First-principles data

Compound, Space group, Case, Method, Remark, Result, experiment
KVTe2, R3m, -, DFT (r2SCAN), -, DOS within ~0.2 eV of EF 0.816 states/eV per atom; mean Fermi velocity ⟨vF⟩ 1.466 10⁵ m/s; spin polarisation in the vicinity of the Fermi level 93.87 %; largest single-site spin moment (m_max) 2.210 Bohr magnetons, -
Cr2OTeCl2, Pmm2, -, rev-vdW-DF2, -, E_f -0.8 eV per atom, -
rutile GeO₂, "P4₂/mnm, no. 136", -4.5% strain applied along the [001] axis, DFT-PBE, doubtful, calculated band gap 1.9 eV, "unstrained GeO2 (rutile, P42/mnm): band gap 4.68 eV"
VSe₂, -, "ultrathin sheet, +0.8% in-plane biaxial strain", DFT-PBE, not the ground state, spin polarisation in the vicinity of the Fermi level -9.51 %; E_strain 0.528 meV/atom; mean in-plane 2D stress (positive = tensile) 0.571 N/m, -
BiGaO3, Imma, -, DFT-PBEsol, -, density ρ 9.308 g/cm³; mean NN distance 2.069 Å; a-axis length 5.442 Å; lattice parameter b 7.744 Å; c 5.532 Å; closest interatomic contact involving bismuth 2.397 Å, -
rhombohedral ordered AlP₀.₅As₀.₅, "R3m, no. 160", at the lattice parameters of Ga₂PAs, DFT-PBE, -, calculated band gap 1.4 eV, -
orthorhombic Hf₃Zr₄Ge, "Pmm2, no. 25", at the lattice parameters of Hf₃Zr₄Sn, r²SCAN+rVV10, -, DOS within ~0.2 eV of EF 0.927 states/eV per atom, -
orthorhombic ordered Hf₀.₅Zr₀.₂₅Ti₀.₂₅O₂, "C222, no. 21", -, PBE0, -, calculated lowest direct band-gap energy E_dir 5.299 eV, -